Computed values

transition-state theory on r2SCAN+rVV10 run on W (110), bare, reaction [C2H5O]* + Hf(OtBu)4 → OtBu* + [C2H5O]Hf(OtBu)3 (Hf(OtBu)4 = tetrakis(tert-butoxo)hafnium) at a full inhibitor layer of ethanol (bound by EtOH → C2H5O* + ½ H2; 6.7 per nm²), less one molecule per cell,, lateral cell area 1.48 nm², under 10 Pa of gas (remark: not checked against measurements; from a constrained structure, not a true saddle; the final products' energy is unknown; the reference layer relaxed to a lower form; with estimated vibrations) finished: log10 of the net rate per site in s⁻¹, ignoring competing reactions (150 °C) = -53.6, log10 of the net rate per site in s⁻¹, ignoring competing reactions (250 °C) = -44.8, log10 of the net rate per site in s⁻¹, ignoring competing reactions (350 °C) = -38.7
transition-state theory on HSE06-D3(BJ)//r2SCAN+rVV10 run on methylated amorphous SiO2 (a model of SiOCH), with 2.8 Si-CH3 and 1.4 OH per nm², carrying the product of O-H* + WF6 → O-WF5* + HF, reaction WF5* + H2 → WHF4* + HF, 1.45 nm² cell, gas at 10 Pa (remark: not checked against measurements; one patch of a glass that a learned potential made; the slab may have a lower form) finished: log10 of the net rate per site in s⁻¹, ignoring competing reactions (150 °C) = -18.7, log10 of the net rate per site in s⁻¹, ignoring competing reactions (250 °C) = -14.7, log10 of the net rate per site in s⁻¹, ignoring competing reactions (350 °C) = -12.0, log10 of the net rate per site in s⁻¹, ignoring competing reactions (450 °C) = -10.1
transition-state theory on r2SCAN+rVV10 run on Mo (110), bare, reaction Mo(C6H6)2 → C12H11Mo* + H* (by C-H scission) at a full inhibitor layer of (dimethylamino)trimethylsilane (bound by SiMe3(NMe2) → SiC5H14N* + ½ H2; 2.0 per nm²), lateral cell area 1.54 nm², under 10 Pa of gas (remark: not checked against measurements; a structure isn't fully relaxed; an unconfirmed saddle; assumes that the H is carried off; the inhibitors move aside, over an unknown barrier; with estimated vibrations) finished: log10 of the net rate per site in s⁻¹, ignoring competing reactions (150 °C) = -2.3, log10 of the net rate per site in s⁻¹, ignoring competing reactions (250 °C) = -2.1, log10 of the net rate per site in s⁻¹, ignoring competing reactions (350 °C) = -1.8
transition-state theory on HSE06-D3(BJ)//r2SCAN+rVV10 run on amorphous Si3N4 with 4.3 NH2 and 4.3 NH per nm², reaction [C4H11O3Si]* + Mo(CO)6 → [C4H11O3Si]Mo(CO)5* + CO at a full inhibitor layer of butyltrihydroxysilane (bound by Si(nBu)(OH)3 + NH2* → SiC4H11O3* + NH3; 3.4 per nm²), less one molecule per cell,, 1.16 nm² cell, gas at 10 Pa (remark: not checked against measurements; an unconfirmed saddle; its edge-sharing tetrahedra may be unusually reactive; one patch of a glass that a learned potential made; the reference layer relaxed to a lower form; the separated products may be too high; the slab has a lower form; with estimated vibrations) finished: log10 of the net rate per site in s⁻¹, ignoring competing reactions (150 °C) = -9.6, log10 of the net rate per site in s⁻¹, ignoring competing reactions (250 °C) = -7.9, log10 of the net rate per site in s⁻¹, ignoring competing reactions (350 °C) = -6.8
transition-state theory on ωB97M-V//r2SCAN+rVV10 run on hydroxylated m-ZrO2(-111) surface (4.5 bridging OH/nm²), reaction O-H* + SiMe2(NMe2)2 → O-SiMe2(NMe2)* + HNMe2 (SiMe2(NMe2)2 = bis(dimethylamino)dimethylsilane), lateral cell area 1.33 nm², under 10 Pa of gas (remark: r2SCAN+rVV10 missed its lab check on sticking probabilities; includes a rearrangement of the surface) finished: log10 of the net rate per site in s⁻¹, ignoring competing reactions (150 °C) = -0.2, log10 of the net rate per site in s⁻¹, ignoring competing reactions (250 °C) = 1.0, log10 of the net rate per site in s⁻¹, ignoring competing reactions (350 °C) = 0.4, log10 of the net rate per site in s⁻¹, ignoring competing reactions (450 °C) = -0.1
transition-state theory on HSE06-D3(BJ)//r2SCAN+rVV10 run on Cu2O(100) with 5.6 bridging OH per nm² (a model of copper's native oxide), reaction Ru(EtCp)2 → C14H17Ru* + H* (by C-H scission, and then H2O leaves to the gas; Ru(EtCp)2 = bis(ethylcyclopentadienyl)ruthenium) at a full inhibitor layer of acetylacetone (enol) (bound by Hacac + OH* → C5H7O2* + H2O; 2.8 per nm²), 1.43 nm² cell, gas at 10 Pa (remark: not checked against measurements; the product can fall back, so it assumes a further step that takes 1 s; with estimated vibrations) finished: log10 of the net rate per site in s⁻¹, ignoring competing reactions (150 °C) = -34.9, log10 of the net rate per site in s⁻¹, ignoring competing reactions (250 °C) = -29.3, log10 of the net rate per site in s⁻¹, ignoring competing reactions (350 °C) = -24.2
transition-state theory on optB88-vdW//r2SCAN+rVV10 run on bare C54-TiSi2(001), reaction Hf(NMe2)4 → Hf(NMe2)3* + NMe2* (Hf(NMe2)4 = tetrakis(dimethylamido)hafnium) at a full inhibitor layer of butylphosphonic acid (bound by BuPO3H2 → PC4H10O3* + H*; 3.8 per nm²), 1.57 nm² cell, gas at 10 Pa (remark: not checked against measurements; from a constrained structure, not a true saddle; other bonds change too; the slab has a lower form; the top may be a constrained point on the way into the layer; with estimated vibrations) finished: log10 of the net rate per site in s⁻¹, ignoring competing reactions (150 °C) = -20.2, log10 of the net rate per site in s⁻¹, ignoring competing reactions (250 °C) = -17.7, log10 of the net rate per site in s⁻¹, ignoring competing reactions (350 °C) = -16.0
transition-state theory on HSE06-D3(BJ)//r2SCAN+rVV10 run on amorphous Al2O3 with 7.2 OH per nm², reaction MoCl5 → MoCl4* + Cl* at a full inhibitor layer of hexanethiol (bound by HexSH + OH* → C6H13S* + H2O; 4.5 per nm²), less one molecule per cell,, 1.11 nm² cell, gas at 10 Pa (remark: not checked against measurements; in the adsorbed product the ligand only bridges to the surface; its electronic state is in doubt; one patch of a glass that a learned potential made; the product can fall back, so it assumes a further step that takes 1 s; the slab has a lower form; the top may be a constrained point on the way into the layer; with estimated vibrations) finished: log10 of the net rate per site in s⁻¹, ignoring competing reactions (250 °C) = -10.7, log10 of the net rate per site in s⁻¹, ignoring competing reactions (400 °C) = -11.4, log10 of the net rate per site in s⁻¹, ignoring competing reactions (550 °C) = -11.8
transition-state theory on optB88-vdW//r2SCAN+rVV10 run on amorphous TiO2 with 4.1×10¹⁴ OH/cm², reaction O-H* + MoO2(acac)2 → O-MoO(OH)(acac)2* (MoO2(acac)2 = bis(acetylacetonato)dioxomolybdenum), lateral cell area 1.46 nm², under 10 Pa of gas (remark: r2SCAN+rVV10 missed its lab check on sticking probabilities; a higher saddle may lie on the way; a lower path may exist; a lower, reacted state exists; one patch of a glass that a learned potential made; the product can fall back, so it assumes a further step that takes 1 s; with estimated vibrations) finished: log10 of the net rate per site in s⁻¹, ignoring competing reactions (150 °C) = -6.7, log10 of the net rate per site in s⁻¹, ignoring competing reactions (250 °C) = -5.8, log10 of the net rate per site in s⁻¹, ignoring competing reactions (350 °C) = -7.1, log10 of the net rate per site in s⁻¹, ignoring competing reactions (450 °C) = -8.5
transition-state theory on optB88-vdW//r2SCAN+rVV10 run on Pt (111), bare, reaction Hf(NMe2)4 → Hf(NMe2)3* + NMe2* (Hf(NMe2)4 = tetrakis(dimethylamido)hafnium) at a full inhibitor layer of butanethiol (bound by BuSH → C4H9S* + ½ H2; 5.4 per nm²), less one molecule per cell,, lateral cell area 1.67 nm², under 10 Pa of gas (remark: not checked against measurements; a surface atom is drawn up, over an unknown barrier; an unconfirmed saddle; the inhibitors move aside, over an unknown barrier; the product can fall back, so it assumes a further step that takes 1 s; with estimated vibrations) finished: log10 of the net rate per site in s⁻¹, ignoring competing reactions (150 °C) = -32.7, log10 of the net rate per site in s⁻¹, ignoring competing reactions (250 °C) = -30.0, log10 of the net rate per site in s⁻¹, ignoring competing reactions (350 °C) = -28.1
transition-state theory on r2SCAN+rVV10 run on clean (100) surface of TiN, reaction [C6H5N]H* + TiCl4 → [C6H5N]TiCl3* + HCl at a full inhibitor layer of aniline (bound by aniline → C6H6N* + ½ H2; 4.5 per nm²), less one molecule per cell,, lateral cell area 1.78 nm², under 10 Pa of gas (remark: not checked against measurements; a lower path may exist; from a constrained structure, not a true saddle; the top may be a constrained point on the way into the layer; with estimated vibrations) finished: log10 of the net rate per site in s⁻¹, ignoring competing reactions (150 °C) = -17.9, log10 of the net rate per site in s⁻¹, ignoring competing reactions (250 °C) = -11.9, log10 of the net rate per site in s⁻¹, ignoring competing reactions (350 °C) = -7.9
transition-state theory on rev-vdW-DF2//r2SCAN+rVV10 run on amine-functionalized monoclinic HfO2(001) bearing 3.8 bridging NH2 and 3.8 bridging OH groups per square nanometer, reaction NH2* + BuSH → SBu* + NH3 (BuSH = butanethiol), lateral cell area 1.06 nm², under 10 Pa of gas (remark: this method missed its lab check on sticking probabilities; the slab has a lower form) finished: log10 of the net rate per site in s⁻¹, ignoring competing reactions (150 °C) = 1.4, log10 of the net rate per site in s⁻¹, ignoring competing reactions (250 °C) = 1.0, log10 of the net rate per site in s⁻¹, ignoring competing reactions (350 °C) = 0.7, log10 of the net rate per site in s⁻¹, ignoring competing reactions (450 °C) = 0.5
transition-state theory on optB88-vdW//r2SCAN+rVV10 run on Cu (111), bare, reaction SiH3(NiPr2) → SiH2(NiPr2)* + H* (SiH3(NiPr2) = (diisopropylamino)silane) at a full inhibitor layer of butanethiol (bound by BuSH → C4H9S* + ½ H2; 6.1 per nm²), less one molecule per cell,, lateral cell area 1.48 nm², under 10 Pa of gas (remark: not checked against measurements; assumes that the H is carried off; with estimated vibrations) finished: log10 of the net rate per site in s⁻¹, ignoring competing reactions (150 °C) = -22.8, log10 of the net rate per site in s⁻¹, ignoring competing reactions (250 °C) = -18.7, log10 of the net rate per site in s⁻¹, ignoring competing reactions (350 °C) = -15.9
transition-state theory on rev-vdW-DF2//r2SCAN+rVV10 run on Si(100)-(2×1), with one H on each dimer atom, carrying the product of Si-H* + MoCl5 → Si-MoCl4* + HCl, reaction MoCl4* + H2 → MoHCl3* + HCl, lateral cell area 1.18 nm², under 10 Pa of gas (remark: not checked against measurements) finished: log10 of the net rate per site in s⁻¹, ignoring competing reactions (150 °C) = -7.9, log10 of the net rate per site in s⁻¹, ignoring competing reactions (250 °C) = -5.9, log10 of the net rate per site in s⁻¹, ignoring competing reactions (350 °C) = -4.5, log10 of the net rate per site in s⁻¹, ignoring competing reactions (450 °C) = -3.6
transition-state theory on rev-vdW-DF2//r2SCAN+rVV10 run on Co (0001), bare, reaction [C4H9S]* + MoO2Cl2 → Cl* + [C4H9S]MoO2Cl* at a full inhibitor layer of butanethiol (bound by BuSH → C4H9S* + ½ H2; 6.1 per nm²), less one molecule per cell,, lateral cell area 1.47 nm², under 10 Pa of gas (remark: not checked against measurements; a higher saddle may lie on the way; no saddle was found; the product can fall back, so it assumes a further step that takes 1 s; the products lie above the transition state; with estimated vibrations) finished: log10 of the net rate per site in s⁻¹, ignoring competing reactions (250 °C) = -3.8, log10 of the net rate per site in s⁻¹, ignoring competing reactions (400 °C) = -4.1, log10 of the net rate per site in s⁻¹, ignoring competing reactions (550 °C) = -5.7
transition-state theory on rev-vdW-DF2//r2SCAN+rVV10 run on Ru (0001), bare, reaction Hf(NO3)4 → HfN4O12* (with its ring open) at a full inhibitor layer of aniline (bound by aniline → C6H6N* + ½ H2; 1.9 per nm²), lateral cell area 1.57 nm², under 10 Pa of gas (remark: not checked against measurements; from a constrained structure, not a true saddle; with estimated vibrations) finished: log10 of the net rate per site in s⁻¹, ignoring competing reactions (150 °C) = 4.1, log10 of the net rate per site in s⁻¹, ignoring competing reactions (250 °C) = 4.0, log10 of the net rate per site in s⁻¹, ignoring competing reactions (350 °C) = 4.0